Simulation summary

K2CrO4 (Cmcm) by DFT (PBE) (remark: doubtful) -> CBM effective mass 5.35 m0
GeC (P63/mmc), at 0.5 GPa by r2SCAN+D3(BJ) -> length of lattice vector a 3.209 Å, unit cell dimension c 7.136 Å, mass per unit volume 4.417 g/cm³, average nearest-neighbor distance ⟨dNN⟩ 1.853 Å, shortest Ge–neighbor distance in the first coordination shell 1.853 Å, maximum distance from Ge to its first-shell neighbors 1.853 Å
ZrPtSe4 (P2/m, no. 10), uniaxial [100] strain of +1.5% by PBE+D3(BJ) -> volume 22.4 Å^3/atom
FePtNi2 (P4mm) by MACE-MPA-0 (machine-learned potential) -> volume 12.6 Å^3/atom